DFT results

| Crystal | Symmetry | Case | Method | Ionization energy [eV] |
|---|---|---|---|---|
| (101) tetragonal zinc aluminum selenide surface | #121 | 9.7 Å slab | sX-LDA | 6.68 |
| RhNaRb2Br6 | - | thin (10-10)-oriented layer, ≈13-Å-thick layer with the outermost Rb substituted by K, indices in the ordered crystal's lattice basis | sX-LDA | 6.78 |